Relaxed structures from a DFT study of one impact of a neutral 25 eV Xe atom on Mo(110), with half a layer of O in threefold hollows (2×1); incident along the normal, on a line that passes 0.97 Å from Mo 0.1 Å below the top and 1.70 Å from Mo at the top

They can include metastable forms, forms that only their symmetry keeps from distorting, and reference structures, such as a clean host or a free molecule. Many lattices were held, and may come from another functional. Learned potentials proposed many of the starting structures, and made any amorphous part.

A slab after an impact (130 Mo and 13 O atoms), relaxed in PBEsol with the first 26 atoms held:
143
Lattice="-9.076 10.2683 0 -6.3532 -12.8354 0 0 0 24" pbc="T T F"
Mo -9.076 -8.985 2
Mo -6.353 -8.985 2
Mo -9.984 -6.418 2
Mo -7.261 -6.418 2
Mo -4.538 -6.418 2
Mo -13.614 -3.851 2
Mo -10.891 -3.851 2
Mo -8.168 -3.851 2
Mo -5.446 -3.851 2
Mo -2.723 -3.851 2
Mo -14.522 -1.284 2
Mo -11.799 -1.284 2
Mo -9.076 -1.284 2
Mo -6.353 -1.284 2
Mo -3.63 -1.284 2
Mo -0.908 -1.284 2
Mo -12.706 1.284 2
Mo -9.984 1.284 2
Mo -7.261 1.283 2
Mo -4.538 1.283 2
Mo -1.815 1.283 2
Mo -10.891 3.851 2
Mo -8.168 3.851 2
Mo -5.446 3.851 2
Mo -9.076 6.418 2
Mo -6.353 6.418 2
Mo -7.256 -10.267 4.089
Mo -8.166 -7.7 4.098
Mo -5.444 -7.708 4.094
Mo -11.796 -5.139 4.097
Mo -9.076 -5.137 4.092
Mo -6.35 -5.135 4.098
Mo -3.636 -5.137 4.095
Mo -12.706 -2.571 4.098
Mo -9.985 -2.566 4.096
Mo -7.261 -2.575 4.093
Mo -4.534 -2.562 4.093
Mo -1.815 -2.574 4.095
Mo -13.609 -0.005 4.104
Mo -10.891 -0.001 4.092
Mo -8.168 -0.006 4.097
Mo -5.451 -0.002 4.087
Mo -2.719 -0.001 4.097
Mo 0.001 0.001 4.095
Mo -11.797 2.569 4.092
Mo -9.074 2.561 4.098
Mo -6.35 2.567 4.091
Mo -3.63 2.561 4.096
Mo -9.978 5.132 4.093
Mo -7.257 5.136 4.091
Mo -4.535 5.129 4.097
Mo -8.166 7.706 4.09
Mo -9.072 -8.998 6.313
Mo -6.355 -8.98 6.327
Mo -9.987 -6.425 6.321
Mo -7.266 -6.412 6.314
Mo -4.531 -6.421 6.307
Mo -10.894 -3.86 6.325
Mo -5.449 -3.866 6.313
Mo -13.616 -3.844 6.316
Mo -8.178 -3.842 6.315
Mo -2.725 -3.841 6.309
Mo -14.531 -1.272 6.312
Mo -11.798 -1.292 6.33
Mo -9.084 -1.276 6.313
Mo -6.352 -1.295 6.314
Mo -3.647 -1.279 6.304
Mo -0.905 -1.288 6.317
Mo -12.706 1.277 6.32
Mo -9.99 1.289 6.313
Mo -7.256 1.273 6.317
Mo -4.541 1.292 6.315
Mo -1.813 1.271 6.31
Mo -8.162 3.838 6.312
Mo -10.904 3.854 6.317
Mo -5.449 3.865 6.311
Mo -9.071 6.403 6.315
Mo -6.359 6.426 6.314
Mo -10.902 -7.686 8.523
Mo -8.205 -7.693 8.537
Mo -5.458 -7.686 8.543
Mo -11.832 -5.107 8.528
Mo -6.377 -5.112 8.514
Mo -7.287 -2.551 8.507
Mo -1.853 -2.562 8.491
Mo -12.751 -2.547 8.532
Mo -13.616 0.027 8.536
Mo -8.184 0.022 8.509
Mo -2.728 0.014 8.516
Mo -9.093 2.585 8.502
Mo -3.652 2.58 8.49
Mo -9.992 5.157 8.508
Mo -9.071 10.255 8.533
Mo -7.259 -10.276 8.555
Mo -9.098 -5.12 8.562
Mo -3.653 -5.122 8.553
Mo -10.005 -2.554 8.566
Mo -4.545 -2.561 8.554
Mo -10.906 0.022 8.562
Mo -5.459 0.005 8.551
Mo -11.784 2.588 8.555
Mo -6.36 2.583 8.551
Mo -7.274 5.141 8.562
Mo -8.183 7.71 8.552
Mo -6.408 -8.963 10.616
Mo -1.929 1.32 10.587
Mo -9.091 -8.968 10.714
Mo -7.242 -6.406 10.738
Mo -10.094 -6.335 10.673
Mo -4.607 -6.318 10.662
Mo -8.158 -3.872 10.732
Mo -2.707 -3.877 10.741
Mo -11.003 -3.784 10.715
Mo -5.55 -3.756 10.695
Mo -9.044 -1.309 10.738
Mo -3.618 -1.336 10.736
Mo -11.865 -1.24 10.65
Mo -6.446 -1.221 10.673
Mo -1.012 -1.245 10.668
Mo -4.509 1.245 10.732
Mo -9.963 1.258 10.737
Mo -7.351 1.394 10.661
Mo -10.876 3.833 10.716
Mo -5.416 3.825 10.729
Mo -8.245 3.915 10.688
Mo -6.347 6.414 10.747
Mo -9.173 6.523 10.659
Mo -13.619 -3.845 10.758
Mo -12.79 1.38 10.824
Mo -14.474 -1.233 10.859
O -5.038 -0.382 11.849
O -5.895 2.189 11.85
O -5.098 -9.831 11.927
O -7.716 -8.038 11.864
O -8.673 -5.504 11.851
O -3.186 -5.5 11.865
O -9.569 -2.941 11.859
O -4.119 -2.945 11.878
O -15.132 -2.82 11.854
O -10.47 -0.393 11.85
O -11.318 2.222 11.895
O -6.829 4.766 11.852
O -7.746 7.361 11.872
